Calculated properties

With DD-PBE0 on HSE06 geometries, we obtain for the Ti-vacancy pair (Ti_Zr–V_O) in monoclinic zirconia (P2_1/c) (q = -1, S = 1/2, 3-fold coordinated O site with a mean Zr–O distance of 2.09 Å, approximate C1 symmetry) a net unpaired spin on all oxygen atoms combined of 0.07 electrons, a net unpaired spin on all titanium atoms combined of 1.06 electrons and a net unpaired spin on all zirconium atoms combined of -0.13 electrons.
With r2SCAN on HSE06 geometries, we obtain for Sc on Ti's site in anatase TiO2 (I41/amd) (charge 0, spin 1/2, about C2v symmetry) (remark: a lower, rearranged state exists) a net unpaired spin on all oxygen atoms combined of 1.06 electrons, a net unpaired spin on all scandium atoms combined of -0.01 electrons and a net unpaired spin on all titanium atoms combined of -0.06 electrons.
With DD-PBE0 on HSE06 geometries, we obtain for a Rh atom occupying a Zn lattice site (Rh_Zn) in wurtzite zinc oxide (charge q = +1, electron spin 1, symmetry ≈ C_3v) a net unpaired spin on all oxygen atoms combined of 0.52 electrons, a net unpaired spin on all rhodium atoms combined of 1.44 electrons and a net unpaired spin on all zinc atoms combined of 0.04 electrons.